r2SCAN+rVV10 run on Pr4N2Te3 (space group Pnma), (001) slab, terminated by Te over Pr (remark: 4f levels left out) finished: calculated band gap at the surface = 0.97 eV
r2SCAN+rVV10 run on InSb2S4Cl (space group C2/m), (20-1) surface, ending in half a plane of S over Sb2Cl finished: calculated band gap at the surface = 1.27 eV
DFT-r2SCAN run on Ge3O4 (space group P42/mbc), (110) slab, terminated by Ge over O finished: calculated band gap at the surface = 2.52 eV
r2SCAN+rVV10 run on CsSCN (cesium thiocyanate) (space group Pnma), (100) slab, terminated by S over CsC finished: calculated band gap at the surface = 4.65 eV
r2SCAN+rVV10 run on Ba2YInTe5 (space group Cmc21), (010) slab, terminated by Te over Te finished: calculated band gap at the surface = 0.53 eV
DFT-r2SCAN run on La3SbO3 (space group C2/m), (010) slab, terminated by La3SbO3 over La3SbO3 finished: calculated band gap at the surface = 0.23 eV
DFT-r2SCAN run on cubic GeV4S8, (110) slab, terminated by S over a half-occupied layer of S and V finished: calculated band gap at the surface = 0.14 eV
DFT-r2SCAN run on Ca2YW2O8(AsO4) (space group I41/a), (116) surface, ending in O over O, O and O finished: calculated band gap at the surface = 3.88 eV
r2SCAN+rVV10 run on C11H10Cl2CuIN2S2 (space group P-1), (010) surface, ending in HCl over H finished: calculated band gap at the surface = 1.67 eV
r2SCAN+rVV10 run on MnTe2S6 (space group C2/m), (20-1) slab, terminated by 2 S over S finished: calculated band gap at the surface = 0.14 eV
DFT-r2SCAN run on Fe3Al2Si3 (space group P-1), (001) slab, terminated by Si over Fe finished: calculated band gap at the surface = 0.00 eV
DFT-r2SCAN run on α-magnesium diphosphate (space group P21/c), (110) slab, terminated by O over 3 O finished: calculated band gap at the surface = 5.70 eV
DFT-r2SCAN run on BaSi2O4(OH)2·2H2O (space group P21/c), (100) surface, ending in H (out of OH) over half a plane of O2H2, H, O (out of OH) and O finished: calculated band gap at the surface = 5.43 eV
DFT-r2SCAN run on ErZnAsO (space group P4/nmm), (101) surface, ending in Er over ZnO (remark: 4f levels left out) finished: calculated band gap at the surface = 1.37 eV
r2SCAN+rVV10 run on AuP10 (space group P-1), (-111) slab, terminated by Au2P over 2 P finished: calculated band gap at the surface = 1.06 eV
r2SCAN+rVV10 run on TlTbS2 (space group R-3m), (0001) slab, terminated by a half-occupied layer of Tl over S (remark: 4f levels left out) finished: calculated band gap at the surface = 1.78 eV
DFT-r2SCAN run on Ga2GeO5 (space group Pnnm), (101) slab, terminated by O over O and GaGe finished: calculated band gap at the surface = 3.11 eV
DFT-r2SCAN run on CaZn(CO3)2 (space group R-3), (10-14) slab, terminated by O over O and C finished: calculated band gap at the surface = 4.50 eV
r2SCAN+rVV10 run on CsLa2CuSe4 (space group Cmcm), (001) slab, terminated by a half-occupied layer of CsCuSe over Se finished: calculated band gap at the surface = 0.75 eV
DFT-r2SCAN run on Zr(SO4)2 (zirconium sulphate) (space group Pnma), (001) slab, terminated by a half-occupied layer of O over O, SO2, O, Zr, S, O, 2 O, 2 O, O, S, Zr, O, SO2, O and 2 O finished: calculated band gap at the surface = 4.11 eV
r2SCAN+rVV10 run on C14H16N2O8Zn (space group P-1), (120) slab, terminated by HO over H finished: calculated band gap at the surface = 1.94 eV
r2SCAN+rVV10 run on zinc-blende CdSe (space group F-43m), (100) surface, ending in half a plane of Cd over Se finished: calculated band gap at the surface = 1.02 eV
DFT-r2SCAN run on Al2GeO5 (space group Cmcm), (100) slab, terminated by Al2GeO5 over Al2GeO5 finished: calculated band gap at the surface = 4.22 eV
r2SCAN+rVV10 run on SrAu2SiSe4 (space group I222), (001) slab, terminated by 2 Se over SrAu2Si finished: calculated band gap at the surface = 0.92 eV